DFT results

HSE06 run on monoclinic hafnium oxide, Y_Hf-Y_Hf (remark: the host may rearrange around Y_Hf–Y_Hf(+1); the host may rearrange around Y_Hf(+1)) finished: pair binding energy for (Y_Hf–Y_Hf)[+1] formed from Y_Hf[0] + Y_Hf[+1] (isolated defects minus complex) = 0.43 eV